Calculated properties

r2SCAN molecular dynamics run on initially bare monoclinic HfO2(-111), after adding 10.7 HF per nm², one impact of a neutral 25 eV Ar atom, incident along the normal, on a line that passes 1.26 Å from H 0.3 Å below the top and 1.79 Å from F 0.2 Å below the top, slab at 0 K (remark: one trajectory, not a mean) finished: greatest depth of the Ar (below the host's highest atom, negative above it) = 1.52 Å, closest approach of the projectile to any F atom = 1.69 Å, closest approach of the projectile to any H atom = 1.56 Å, closest approach of the projectile to any Hf atom = 2.27 Å, closest approach of the projectile to any O atom = 2.05 Å
r2SCAN molecular dynamics run on rearranged form of amorphous SiO2 with F, one impact of a neutral 50 eV Ar atom, incident along the normal, on a line that passes 0.56 Å from F 1.4 Å below the top and 0.92 Å from Si 2.3 Å below the top, slab at 0 K (remark: the slab is thin for this impact; one trajectory, not a mean; a learned potential made the glass) finished: greatest depth of the Ar (below the host's highest atom, negative above it) = 1.67 Å
PBEsol molecular dynamics run on monolayer of WSe2, one impact of a neutral 25 eV Ar atom, incident along the normal, on a line that passes 1.12 Å from Se at the top and 1.16 Å from W 1.7 Å below the top, slab at 0 K (remark: not checked against measurements; one trajectory, not a mean) finished: greatest depth of the Ar (below the host's highest atom, negative above it) = -0.50 Å, greatest recoil energy of any of the slab's atoms = 5.90 eV